When Ti$_2$Br$_4$ICl in Pm is calculated with r²SCAN+D3(BJ), the volumetric mass density is 4.112 g/cm3, the mean distance to the closest neighbouring atom is 2.523 Å, the length of lattice vector a is 6.571 Å, the lattice constant b is 5.988 Å, the lattice constant c is 6.699 Å and the angle β between the conventional lattice vectors a and c is 117.7 °.

When Sc$_8$C$_2$N$_2$SeS$_3$ in C2/m is calculated with DFT-r2SCAN, the volumetric mass density is 4.033 g/cm3, the mean distance to the closest neighbouring atom is 2.390 Å, the length of lattice vector a is 11.89 Å, the lattice constant b is 6.868 Å, the lattice constant c is 7.124 Å and the angle β between the conventional lattice vectors a and c is 123.8 °.

When HfZr3Se8 in R-3m is calculated with r²SCAN+D3(BJ), the volumetric mass density is 5.748 g/cm3, the mean distance to the closest neighbouring atom is 2.674 Å, the length of lattice vector a is 7.558 Å, the lattice constant c is 18.99 Å, the average distance from Zr to its 6 nearest neighbors is 2.689 Å and the average distance from Hf to its 6 nearest neighbors is 2.665 Å.

When Ag$_3$ScAl$_2$O$_6$ in C2/m is calculated with DFT-r2SCAN, the volumetric mass density is 6.045 g/cm3, the mean distance to the closest neighbouring atom is 1.983 Å, the length of lattice vector a is 5.173 Å, the lattice constant b is 8.961 Å, the lattice constant c is 6.384 Å and the angle β between the conventional lattice vectors a and c is 105.7 °.

We ran DFT-HSE06 on Mg$_2$Zn$_6$Se$_3$STe$_4$ in Fmm2 and found that its volumetric mass density is 4.798 g/cm3, its mean distance to the closest neighbouring atom is 2.532 Å, its length of lattice vector a is 8.407 Å, its lattice constant b is 8.443 Å, its lattice constant c is 23.80 Å and its average distance from Se to its 4 nearest neighbors is 2.533 Å.

When Cr$_2$Co$_2$NiPt$_3$ in Fmmm is calculated with DFT-PBEsol (remark: doubtful), the volumetric mass density is 14.21 g/cm3, the mean distance to the closest neighbouring atom is 2.608 Å, the length of lattice vector a is 7.324 Å, the lattice constant b is 7.432 Å, the lattice constant c is 7.438 Å and the average distance from Pt to its 12 nearest neighbors is 2.616 Å.

When Nb$_2$WSi$_4$Ge$_2$ in C2 is calculated with DFT-r2SCAN, the volumetric mass density is 7.891 g/cm3, the mean distance to the closest neighbouring atom is 2.564 Å, the length of lattice vector a is 4.782 Å, the lattice constant b is 8.359 Å, the lattice constant c is 6.604 Å and the angle β between the conventional lattice vectors a and c is 90.16 °.

When Sr2Pt2AlGa3Si2 in C2 is calculated with DFT-r2SCAN, the volumetric mass density is 7.224 g/cm3, the mean distance to the closest neighbouring atom is 2.615 Å, the length of lattice vector a is 6.061 Å, the lattice constant b is 10.72 Å, the lattice constant c is 6.069 Å and the angle β between the conventional lattice vectors a and c is 90.38 °.

When La$_7$YHf$_6$ in Amm2 is calculated with DFT-r2SCAN, the volumetric mass density is 8.523 g/cm3, the mean distance to the closest neighbouring atom is 3.257 Å, the length of lattice vector a is 4.712 Å, the lattice constant b is 4.711 Å, the lattice constant c is 37.43 Å and the average distance from Y to its 12 nearest neighbors is 3.540 Å.

We ran DFT-HSE06 on Rb$_2$CaZn$_2$S$_4$ in C2/m and found that its volumetric mass density is 3.405 g/cm3, its mean distance to the closest neighbouring atom is 2.617 Å, its length of lattice vector a is 15.45 Å, its lattice constant b is 4.015 Å, its lattice constant c is 7.830 Å and its angle β between the conventional lattice vectors a and c is 109.3 °.

We ran DFT-r2SCAN on CsKTi$_2$O$_{12}$I$_2$ in C2 and found that its volumetric mass density is 3.965 g/cm3, its mean distance to the closest neighbouring atom is 2.006 Å, its length of lattice vector a is 13.81 Å, its lattice constant b is 8.978 Å, its lattice constant c is 5.182 Å and its angle β between the conventional lattice vectors a and c is 111.6 °.

When AgTaSe$_2$S in Cmc2$_1$ is calculated with DFT-r2SCAN, the volumetric mass density is 7.748 g/cm3, the mean distance to the closest neighbouring atom is 2.552 Å, the length of lattice vector a is 3.487 Å, the lattice constant b is 14.71 Å, the lattice constant c is 8.000 Å and the average distance from S to its 4 nearest neighbors is 2.660 Å.

When Mg$_2$Zn$_4$InGa$_3$O$_{12}$ in Pm is calculated with DFT-PBEsol, the volumetric mass density is 5.381 g/cm3, the mean distance to the closest neighbouring atom is 1.956 Å, the length of lattice vector a is 5.676 Å, the lattice constant b is 3.259 Å, the lattice constant c is 13.91 Å and the angle β between the conventional lattice vectors a and c is 97.75 °.

We ran DFT-r2SCAN on MoW$_5$Fe$_2$S$_8$ in P1 and found that its volumetric mass density is 8.425 g/cm3, its mean distance to the closest neighbouring atom is 2.410 Å, its length of lattice vector a is 6.490 Å, its lattice constant b is 6.515 Å, its lattice constant c is 6.543 Å and its average distance from Mo to its 9 nearest neighbors is 2.592 Å.

We ran DFT-HSE06 on BaSr2V2O8 in R3m and found that its volumetric mass density is 4.662 g/cm3, its mean distance to the closest neighbouring atom is 1.887 Å, its length of lattice vector a is 5.711 Å, its lattice constant c is 20.52 Å, its average distance from Ba to its 6 nearest neighbors is 2.748 Å and its average distance from Sr to its 6 nearest neighbors is 2.691 Å.

When TaNbMo$_{12}$ in R$\bar{3}$ is calculated with DFT-r2SCAN, the volumetric mass density is 10.61 g/cm3, the mean distance to the closest neighbouring atom is 2.721 Å, the length of lattice vector a is 11.85 Å, the lattice constant c is 5.503 Å, the average distance from Nb to its 8 nearest neighbors is 2.757 Å and the average distance from Ta to its 8 nearest neighbors is 2.761 Å.

When Pr$_2$Ni$_2$ON$_3$ in Fmmm is calculated with DFT-PBEsol, the volumetric mass density is 8.280 g/cm3, the mean distance to the closest neighbouring atom is 2.027 Å, the length of lattice vector a is 6.419 Å, the lattice constant b is 7.536 Å, the lattice constant c is 7.582 Å and the average distance from O to its 2 nearest neighbors is 1.937 Å.

When Y2O3 (cubic, Ia-3) is measured, the density is 5.03 g/cm³ (theoretical density). When Y$_2$O$_3$ in R$\bar{3}$c is calculated with DFT-PBEsol, the volumetric mass density is 5.251 g/cm3, the mean distance to the closest neighbouring atom is 2.224 Å, the length of lattice vector a is 5.753 Å, the lattice constant c is 14.95 Å and the average distance from Y to its 6 nearest neighbors is 2.280 Å.

When Hf4Ta3C7 in C2/m is calculated with DFT-r2SCAN, the volumetric mass density is 13.47 g/cm3, the mean distance to the closest neighbouring atom is 2.258 Å, the length of lattice vector a is 10.70 Å, the lattice constant b is 3.217 Å, the lattice constant c is 9.656 Å and the angle β between the conventional lattice vectors a and c is 95.80 °.

We ran DFT-r2SCAN on Zr$_8$NbMoGa$_6$ in I$\bar{4}$2m and found that its volumetric mass density is 7.306 g/cm3, its mean distance to the closest neighbouring atom is 2.759 Å, its length of lattice vector a is 10.72 Å, its lattice constant c is 5.288 Å, its average distance from Nb to its 6 nearest neighbors is 2.704 Å and its average distance from Mo to its 6 nearest neighbors is 2.683 Å.

We ran DFT-r2SCAN on Sr$_4$CaCdAl$_{14}$ in I$\bar{4}$2m and found that its volumetric mass density is 3.100 g/cm3, its mean distance to the closest neighbouring atom is 2.832 Å, its length of lattice vector a is 6.387 Å, its lattice constant c is 23.13 Å, its average distance from Ca to its 8 nearest neighbors is 3.045 Å and its average distance from Cd to its 8 nearest neighbors is 2.953 Å.

We ran DFT-PBEsol on Hf$_2$ZrTiO$_8$ in Imm2 and found that its volumetric mass density is 7.234 g/cm3, its mean distance to the closest neighbouring atom is 2.009 Å, its length of lattice vector a is 6.739 Å, its lattice constant b is 6.750 Å, its lattice constant c is 6.299 Å and its average distance from Hf to its 6 nearest neighbors is 2.072 Å.

When Ba$_4$NaAgLi$_2$Te$_4$F$_4$ in I$\bar{4}$2m is calculated with DFT-HSE06, the volumetric mass density is 5.181 g/cm3, the mean distance to the closest neighbouring atom is 2.779 Å, the length of lattice vector a is 6.424 Å, the lattice constant c is 19.89 Å, the average distance from Ag to its 8 nearest neighbors is 3.037 Å and the average distance from Na to its 8 nearest neighbors is 3.075 Å.

We ran rVV10 on ZrSnPtSe$_3$Te$_3$ in Cm and found that its volumetric mass density is 6.861 g/cm3, its mean distance to the closest neighbouring atom is 2.743 Å, its length of lattice vector a is 36.93 Å, its lattice constant b is 3.975 Å, its lattice constant c is 6.874 Å and its angle β between the conventional lattice vectors a and c is 100.6 °.

When In$_2$TeS in Pmn2$_1$ is calculated with DFT-PBEsol, the volumetric mass density is 5.908 g/cm3, the mean distance to the closest neighbouring atom is 2.629 Å, the length of lattice vector a is 4.195 Å, the lattice constant b is 4.683 Å, the lattice constant c is 11.14 Å and the average distance from S to its 3 nearest neighbors is 2.592 Å.

We ran DFT-HSE06 on GaAlSe$_3$ in Cc and found that its volumetric mass density is 4.377 g/cm3, its mean distance to the closest neighbouring atom is 2.369 Å, its length of lattice vector a is 6.726 Å, its lattice constant b is 11.87 Å, its lattice constant c is 6.677 Å and its angle β between the conventional lattice vectors a and c is 108.2 °.

We ran r²SCAN+rVV10 on MoCl$_3$Br in Immm and found that its volumetric mass density is 3.872 g/cm3, its mean distance to the closest neighbouring atom is 2.376 Å, its length of lattice vector a is 6.632 Å, its lattice constant b is 7.977 Å, its lattice constant c is 9.151 Å and its average distance from Mo to its 7 nearest neighbors is 2.465 Å.

When In3SbTe6 in Pm is calculated with r²SCAN+D3(BJ), the volumetric mass density is 6.410 g/cm3, the mean distance to the closest neighbouring atom is 2.897 Å, the length of lattice vector a is 7.361 Å, the lattice constant b is 4.267 Å, the lattice constant c is 10.51 Å and the angle β between the conventional lattice vectors a and c is 104.8 °.

When In$_2$GaAlP$_2$As$_2$ in C2 is calculated with DFT-HSE06, the volumetric mass density is 4.641 g/cm3, the mean distance to the closest neighbouring atom is 2.446 Å, the length of lattice vector a is 8.180 Å, the lattice constant b is 11.51 Å, the lattice constant c is 5.783 Å and the angle β between the conventional lattice vectors a and c is 135.0 °.

When MnPtSeS$_3$ in Pm is calculated with r²SCAN+rVV10 (remark: not the ground state), the volumetric mass density is 6.023 g/cm3, the mean distance to the closest neighbouring atom is 2.379 Å, the length of lattice vector a is 5.550 Å, the lattice constant b is 3.508 Å, the lattice constant c is 6.021 Å and the angle β between the conventional lattice vectors a and c is 90.34 °.

When Li$_4$Sr$_4$AsP$_3$ in Pm is calculated with DFT-PBEsol, the volumetric mass density is 3.530 g/cm3, the mean distance to the closest neighbouring atom is 2.763 Å, the length of lattice vector a is 7.421 Å, the lattice constant b is 4.397 Å, the lattice constant c is 7.874 Å and the angle β between the conventional lattice vectors a and c is 90.16 °.

When Ba4Sn3TeS12 in Pm is calculated with DFT-PBEsol, the volumetric mass density is 4.657 g/cm3, the mean distance to the closest neighbouring atom is 2.644 Å, the length of lattice vector a is 6.507 Å, the lattice constant b is 6.887 Å, the lattice constant c is 11.28 Å and the angle β between the conventional lattice vectors a and c is 90.01 °.